When the (10-11) surface of HgCd2O3 (R-3m) (ending in half a plane of O over Cd, from the bulk band edges) is calculated with HSE06, the electron affinity is 4.95 eV.
We ran HSE06 on a (111) slab of LuWO4Cl (P-1) (top layer LuO, then OCl, from the bulk band edges) and found that its electron affinity is 2.83 eV.
We ran HSE06 on the (010) surface of Cu2HgSiTe3S (Cm) (ending in CuTe over HgSiTeS, from the bulk band edges) and found that its electron affinity is 4.75 eV.
We ran HSE06 on a (015) slab of ordered Cd0.5Zn0.5Se (Pnma) (top layer Zn, then Se, from the bulk band edges) and found that its electron affinity is 4.12 eV.
We ran r2SCAN+U on a (0001) slab of CoSnF6 (R-3) (top layer half a layer of Co, then 3 F, from the bulk band edges) and found that its electron affinity is 5.66 eV.
We ran HSE06 on a (100) slab of CrSnGeO6 (P42nm) (top layer 2 O, then O, from the bulk band edges) and found that its electron affinity is 6.72 eV.
We ran HSE06 on a (0001) slab of BiScMoO6 (P-31c) (top layer half a layer of Bi, then 3 O, from the bulk band edges) and found that its electron affinity is 3.66 eV.
We ran HSE06 on a (11-20) slab of SrGeTeO6 (P312) (top layer 2 O, then O, from the bulk band edges) and found that its electron affinity is 3.73 eV.
We ran HSE06 on a (101) slab of scheelite-type sodium perrhenate (top layer O, then O, Re and O, from the bulk band edges) and found that its electron affinity is 5.00 eV.
When a (001) slab of AgCuZnSiTe4 (I-4) (top layer Ag (out of AgCu), then 2 Te, from the bulk band edges) is calculated with HSE06, the electron affinity is 3.69 eV.
When the (100) surface of LuVO3 (Pnma) (ending in 2 O over Lu, from the bulk band edges) is calculated with HSE06, the electron affinity is 2.51 eV.
We ran r2SCAN on the (10-10) surface of BaH2 (P63/mmc) (ending in half a plane of H over BaH, from the bulk band edges) and found that its electron affinity is 1.77 eV.
We ran HSE06 on a (112) slab of BiPS4 (bismuth thiophosphate) (Ibca) (top layer 2 S, then half a layer of S and 2 S, from the bulk band edges) and found that its electron affinity is 4.60 eV.
We ran HSE06 on the (02-21) surface of Te (R-3) (ending in Te over Te and Te, from the bulk band edges) and found that its electron affinity is 3.95 eV. As measured, Te (hexagonal, P3121) has an electron affinity of 4.44 eV.
We ran r2SCAN+U+rVV10 on a (11-21) slab of CdI2-type titanium dichloride (top layer Cl, then Ti, from the bulk band edges) and found that its electron affinity is 2.82 eV.
When a (101) slab of Ruddlesden–Popper Ba3Hf2S7 (I4/mmm) (top layer half a layer of Ba, then S, from the bulk band edges) is calculated with HSE06, the electron affinity is 3.45 eV.
We ran HSE06 on a (105) slab of AuInSe2 (I-42m) (top layer Se, then Au and In, from the bulk band edges) and found that its electron affinity is 3.90 eV.
We ran r2SCAN+U on the (201) surface of Ni2FeO2(BO3) (Pbam) (ending in half a plane of Ni over 5 O, from the bulk band edges) and found that its electron affinity is 4.09 eV.
When a (010) slab of thortveitite-type scandium pyrogermanate (top layer Sc, then 2 O, from the bulk band edges) is calculated with r2SCAN, the electron affinity is 2.29 eV.
We ran r2SCAN+rVV10 on the (110) surface of In3AlSb4 (P-43m) (ending in InAlSb2 over In2Sb2, from the bulk band edges) and found that its electron affinity is 4.27 eV.
When the (101) surface of BaCdSbF (P4/nmm) (ending in Sb over CdF, from the bulk band edges) is calculated with HSE06, the electron affinity is 3.53 eV.
We ran HSE06 on a (110) slab of HfMoO4 (C2/m) (top layer O, then Hf, from the bulk band edges) and found that its electron affinity is 4.90 eV.
We ran r2SCAN on a (21-34) slab of MgHfN2 (R-3m) (top layer MgHfN2, then MgHfN2, from the bulk band edges) and found that its electron affinity is 2.82 eV.
When a (210) slab of ordered Mg0.2Cd0.8O (I-4) (top layer O, then MgCd4O3, from the bulk band edges) is calculated with HSE06, the electron affinity is 4.98 eV.